Computed values

NbHfSiN (space group R3m) / MACE-MPA-0 (machine-learned potential) / volume: 14.4 Å3/atom
Al3MoSc4 (space group I4/mmm) / SCAN / calculated bandgap: 0.00 eV
Li6AsO5I (space group F-43m) / r2SCAN / formation energy from the elements: -1.95 eV atom⁻¹
Cd2KCsSPo2 (space group Cm) / r2SCAN / harmonic average of the effective mass of holes over crystal directions: 0.422 m₀ / maximum zone-centre vibrational frequency of the computational cell: 310.5 cm⁻¹ / mixing enthalpy with respect to C2/m Cs2Cd2SPo2 and C2/m K2Cd2SPo2: 2.438 meV/atom
YBaSb (space group P4/nmm), at the lattice parameters of BaCaSb / HSE06 / average DOS within approximately ±0.2 eV of the Fermi level: 0.982 states/eV per atom
ZnFe2MnN (space group P4/mmm) / PBEsol / net magnetic moment μ: 0.75 μB per atom
CsKAgSb (space group Ama2) / LDA / maximum zone-centre vibrational frequency of the computational cell: 204.4 cm⁻¹
Mg2Ir3Sb (space group P-3m1) / HSE06 / volume: 15.2 Å3/atom